Within r2SCAN+SOC, the (110) surface of YbHg in Pm-3m (15.6 Å film) is found to have a work function of 3.40 eV.